Computed values

| Formula | Symmetry | System | Method | Remark | Result |
|---|---|---|---|---|---|
| self-trapped hole center in the peroxide configuration (q = +2) in amorphous In-Ga-Zn oxide (4:1:1 cation ratio) | - | on atoms within a few Å of an O site at the VBM, initially bonded to Zn (1.92 Å), Zn (1.92 Å) and In (2.04 Å) | HISS | a learned potential made the glass; not checked against measurements, and a related check on crystals missed; one site in one model | transition level ε(+2/0) measured down from the CBM 1.66 eV; transition level ε(+2/0) measured from the VBM 1.60 eV |
| clean AlN(10-10) | - | C atom (in C3H7O; bonded to H, O and 2 C) of reacted iPrOH (split into C3H7O (on Al) and H (on N)), θ = 1.08 nm⁻² | r2SCAN ΔSCF on r2SCAN+rVV10 geometries | not checked against measurements; other products may be lower | core-level C 1s binding-energy shift (relative to C bonded to H, O and 2 C in gaseous iPrOH) -1.35 eV; initial-state part of the C 1s shift (relative to C bonded to H, O and 2 C in gaseous iPrOH) 0.05 eV; final-state (screening) part of the C 1s shift (relative to C bonded to H, O and 2 C in gaseous iPrOH) -1.40 eV |
| formation of cyclo[C(C)CHCHCHCHCH]* and H* from cyclo[C(CH)CHCHCHCHCH]* on the Mo(110) facet | - | - | harmonic transition-state theory on r2SCAN+rVV10//rev-vdW-DF2 | the same calculation in rev-vdW-DF2 missed its lab check on barriers | log10 of the forward rate constant in s⁻¹ at 200 °C 7.8; log10 of the forward rate constant in s⁻¹ at 300 °C 8.8; log10 of the forward rate constant in s⁻¹ at 400 °C 9.5; log₁₀(k_−1/s⁻¹), reverse step, per site with θ = 1 for each reacting adsorbate, T = 300 °C 5.3 |
| non-crystalline In–Ga–Zn oxide with [In]:[Ga]:[Zn] = 1:2:1 | - | Ga atom (neighbours O at 1.80, 1.86 and 1.88 Å; H at 1.61 Å; nearest metal In at 3.02 Å; 1.61 Å from the defect) at an O vacancy holding one H (charge 0; as H on metal; the missing O was bonded to 1 In and 2 Ga; nearest metals Ga at 1.9 Å, In at 2.6 Å, Ga at 2.7 Å, In at 3.0 Å and In at 3.6 Å) | HSE06 on r2SCAN geometries | not checked against measurements; a learned potential made the glass; this method's Ga and In couplings were 30 to 70% too small in two measured radicals; the isotropic part lacks core polarization; this form is never the stable one in HSE06 | a_iso for ⁶⁹Ga 227 MHz; ⁶⁹Ga principal hyperfine coupling (smallest in magnitude) 217 MHz; intermediate-magnitude ⁶⁹Ga A-tensor principal component 217 MHz; principal value of A(⁶⁹Ga) with the largest magnitude 246 MHz |
| second transition state in the aqueous oxidation of the Si-Si bond of SiH(SiH3)2-SiH3 (a cluster model of silicon) by H2O2 | - | 3 further explicit waters, etchant at 1 mol/L, multistep oxidation; at this point: Si-O forms, Si-Si breaks, O-O breaks and H transfer | B3LYP-D4/C-PCM | - | Si–Si_LG distance (LG: leaving group) 2.452 Å; magnitude of the imaginary vibrational frequency 510 cm^-1; forming Si–O bond distance 2.576 Å; attack angle relative to the bond to the leaving group 43 degrees |
| H-passivated Si(100)-2×1 with each dimer atom bonded to one H | - | reaction Si(nPr)(OMe)3 → Si(nPr)(OMe)2* + OMe* (opening one of the surface's Si-Si bonds; Si(nPr)(OMe)3 = trimethoxy(propyl)silane), 1.18 nm² periodic slab model | ωB97M-V//r2SCAN+rVV10 | not checked against measurements | energy of the adsorbed products relative to the separated reactants -0.10 eV |
| amorphous Al2O3 with 7.2 HF nm⁻² adsorbed on the clean surface | - | in-plane supercell area: 1.11 nm2 | r2SCAN+rVV10 | a rebuilt layer, which a real surface needn't reach; one patch of a glass that a learned potential made | change in the vacuum level from the unmodified surface, with potentials aligned deep in the slab 0.54 eV |
| perovskite-type CaTiO3 in which yttrium replaces 6 of the calcium atoms and aluminum replaces 6 of the titanium atoms in 8 formula units | - | single SQS, zero stress, space group Pm, pseudocubic axes a ≤ b ≤ c | DFT-LDA | not checked against measurements | a 3.679 Å; unit-cell dimension b 3.700 Å; c-axis length 3.707 Å; volume per formula unit 50.44 Å^3 |
| InGaZnO4 in the amorphous phase | - | O atom (bonded to 1 In and 2 Ga at 1.89 to 2.08 Å), pristine structure from quench run 2 | HSE06 on r2SCAN geometries | such values missed their lab check; a learned potential made the glass | nuclear quadrupole coupling constant C_Q of ¹⁷O 5.39 MHz |
| molybdenum disilicide | I4/mmm | free-standing (110) slab, 0.68 nm thick,, 3 layers of atoms, upper face decorated with ordered oxygen adatoms (5.6 nm⁻²), J ∥ [1-1-1], T = 300 K | r2SCAN meta-GGA | not checked against measurements | ballistic conductance per unit width G/W 3.34 G₀/nm; ballistic conductance normalised to cross-sectional area 0.381 ×10¹⁵ S/m²; conductance per unit cross section relative to bulk in the ballistic limit 2.82; fraction of bulk conductivity at the same constant scattering time 1.72; fraction of the adsorbate-free film's ballistic conductance along the same lattice direction 0.672 |
| hydrogen atom transfer from adsorbed BHN(C(CH3)(NCH(CH3)2))(CH(CH3)2) to the Cu(111) surface leaving adsorbed BN(C(CH3)(NCH(CH3)2))(CH(CH3)2) | - | - | harmonic transition-state theory on RPBE//rev-vdW-DF2 | - | log10 of the forward rate constant in s⁻¹ at 200 °C 11.2; log10 of the forward rate constant in s⁻¹ at 300 °C 11.6; log10 of the forward rate constant in s⁻¹ at 400 °C 11.9; log₁₀(k_−1/s⁻¹), reverse step, per site with θ = 1 for each reacting adsorbate, T = 300 °C 10.0 |
| amorphous SiO2 surface carrying 4.1 × 10¹⁴ OH/cm² | - | band of the Si-Cl stretch of Cl bonded to Si (mixed with the skeletal bend at SiH bonded to Cl and two O; one mode per cell) at the reacting site after the step O-SiHCl2* + H2O → O-SiHCl(OH)* + HCl (earlier: SiHCl3 binds at O-H and loses Cl as HCl), slab model with a cell area of 1.5 nm² | r2SCAN+rVV10 | one small patch, and a learned potential made the glass; the product may have lower forms; less sure, as it couples to atoms that were held | participation of the named motion in the band 68 % |
| aqueous-phase scission of the aluminum–antimony bond in Al(OH)2(H2O)-SbH2 (a molecular model for AlSb) by HCl | - | 3 extra explicit H2O, [preassociated etchant] = 1 M, via initial coordination of the entering group to the metal | ωB97M-V/C-PCM//B3LYP-D4 | this method missed its lab check; includes the metal's uptake of water; the metal may hold too few waters | ΔG of the reactant complex vs. separated reactants (25 °C) -24.1 kJ mol⁻¹; ΔG‡(TS1) vs. separated reactants (Al–Cl formation, 25 °C) -21.9 kJ mol⁻¹; Gibbs free energy of the first intermediate (bond intact, new non-water ligand on the metal) relative to the separated reactants at 25 °C -37.2 kJ mol⁻¹; Gibbs energy of the Al–Sb cleavage transition state (TS2) at 25 °C measured from the reactants at infinite separation 0.0 kJ mol⁻¹; Gibbs energy of the second intermediate relative to the separated reactants (with the bond broken and a new group other than water on the metal, 25 °C) -12.5 kJ/mol; ΔG(TS3, H transfer) vs. separated reactants at 25 °C -13.5 kJ mol⁻¹ |
| non-crystalline In–Ga–Zn oxide with [In]:[Ga]:[Zn] = 1:1:4 | - | O atom (bonded to 1 In and 3 Zn; 3.54 Å from the defect) at interstitial H (charge -1; as a hydroxyl; nearest metals Zn at 2.4 Å, Zn at 2.6 Å, Zn at 2.6 Å, Ga at 2.7 Å and In at 2.7 Å) | r2SCAN meta-GGA | such values missed their lab check; a learned potential made the glass; the structure isn't a minimum in HSE06; it may ionize in a larger cell; metals trap two of the electrons, and in HSE06 such forms are almost never as stable as charge +1 | nuclear quadrupole coupling constant C_Q of ¹⁷O -2.74 MHz; quadrupolar asymmetry 0.46 |
| the reaction Ti(N(CH3)2)2(C2H5)Cl* → Ti(N(CH3)2)2(C2H4)Cl* + H* on Al-terminated Al3Ti(110) | - | - | optB88-vdW//rev-vdW-DF2 | this method puts whole depositions too far uphill | energy of reaction with all species adsorbed separately 0.44 eV |
| CH3C(CH)CH* → CH3CCH* + CH* on W(110) | - | - | rev-vdW-DF2 | not checked against measurements | energy of reaction with all species adsorbed separately -1.55 eV |
| non-crystalline HfO2 with 6.7 surface OH groups per square nanometer | - | reaction O-H* + HfCl4 → O-HfCl3* + HCl at a full inhibitor layer of butylphosphonic acid (bound by BuPO3H2 + OH* → PC4H10O3* + H2O; 3.3 per nm²), A = 1.19 nm², P = 10 Pa | transition-state theory on ωB97M-V//r2SCAN+rVV10 | not checked against measurements; one patch of a glass that a learned potential made; the top may be a constrained point on the way into the layer; with estimated vibrations | log k (base 10, k in s⁻¹) for the surface reaction from the adsorbed state at 250 °C 3.5 |
| reaction TaCp(CO)4(g) + 3/2 [AlI3]2(g) + 5 H2(g) → Al3Ta(s) + CpH(g) + 4 CO(g) + 9 HI(g) | - | - | ωB97M-V with measured sublimation enthalpies and rev-vdW-DF2's formation energy of the solid | this method missed its lab check | ΔH_r at 298 K 10.80 eV |
| RbCu4Se3 | P4/mmm | r2SCAN structure | DFT (PBEsol) | - | average carrier speed at the Fermi level 3.37 ×10⁵ m/s |
| B2 NiAl | Pm-3m | In on Al's site | RPBE | not checked against measurements | triply degenerate eigenvalue of the elastic dipole tensor (> 0 for dilatation of the crystal) 7.4 eV |
| an extra Y atom in amorphous Al2O3 | - | charge +3, Fermi level at mid-gap, mean over cells' lowest sites | r2SCAN+rVV10 on r2SCAN geometries | not checked against measurements; a learned potential made the glass; the glass settled further in some cells | E_sol vs. bulk Y -4.04 eV; dissolution energy with respect to a free Y atom -8.37 eV |
| gas-phase dissociative ionization e⁻ + ZrMeF → ZrMe + F⁺ + 2 e⁻ | - | - | B2GP-PLYP-D3(BJ)//ωB97X-D3(BJ) | not checked against measurements; a ground state's spin is unsure; spin-contaminated | E_th (thermochemical, 0 K) 24.10 eV |
| Al-substituted ZnO (P63mc, Zn-site dopant fraction 6.25%, dopant concentration 2.6×10²¹ cm⁻³) | - | periodically repeated neutral dopants, lattice constants fixed at the undoped r2SCAN values, no SOC | r2SCAN meta-GGA | not checked against measurements | Fermi energy referenced to the CBM (RBA, dopant-free host, same electron density) 1.769 eV; electronic density of states at E_F from the undoped band structure, rigidly filled with the same number of conduction electrons 3.3e+21 per eV per cm³ |
| gaseous NEt2 | - | name: diethylaminyl radical | ωB97M-V//ωB97X-D3(BJ) | - | energy change of the cation on relaxation from the neutral geometry (with rearrangement) -4.14 eV; energy change of the anion on relaxation from the neutral geometry -0.11 eV |